Computed values

Task: estimate the HISS result for the (100) surface of Cs2RbMnO4 (space group Imm2) (9.4 Å film).
Answer: CBM depth below vacuum 1.61 eV

Task: estimate the r2SCAN result for a neutral Co vacancy in CoSi4 (space group P3121) (30-atom cell) (remark: doubtful: the average over energy may be far from the value at the Fermi level itself, and can even change the other way).
Answer: electronic DOS in a window of about ±0.4 eV centered on the Fermi energy 0.266 states/eV per atom

Q: What does PBEsol give for tetragonal ZrNbNi2Ge4 (space group P4mm, no. 99)?
A: The net magnetic moment μ is 0.00 μB per atom.

Q: What does SevenNet-0 (machine-learned potential) give for monoclinic CaRu2SO5 (space group Cm, no. 8) (remark: doubtful: the cell and its end members may not have kept one structure)?
A: The energy of mixing ΔE_mix (reference states: CaRu2O6 and CaRu2S6, both in space group P-31m) is 59.26 meV/atom.

Task: estimate the BLYP result for monoclinic ZrVS4 (space group Pc, no. 7).
Answer: electronic DOS in a window of about ±0.4 eV centered on the Fermi energy 0.299 states/eV per atom, electron spin polarization in an energy window around EF 81.73 % and max. atomic spin moment ms 1.197 μ_B

Q: What does DD-RSH-CAM give for a neutral iodine-site vacancy (3-fold site) in monoclinic RbBeI3 (space group C2/m, no. 12) (calculated in a cell of 30 atoms)?
A: The computed width of the largest electronic gap close to EF is 3.371 eV, the computed HOMO-LUMO gap is 3.371 eV, the total magnetization of the cell is 1 μ_B and the max. atomic spin moment ms is 0.213 μ_B.

Q: What does r²SCAN+rVV10 give for an indium atom occupying an iridium lattice site in cubic FeIr3 (space group Pm-3m, no. 221) (1-in-24 replacement) (remark: doubtful: it includes the strain energy of another functional's geometry)?
A: The energy of substitution is 0.39 eV.

Q: What does PBEsol give for cubic La2CrGa6 (110) (space group Fm-3m, no. 225) (12.6 Å slab) (remark: not the ground state)?
A: The electronic DOS in a window of about ±0.2 eV centered on the Fermi energy is 0.532 states/eV per atom, the electron spin polarization in an energy window around EF is 25.07 % and the max. atomic spin moment ms is 3.269 μ_B.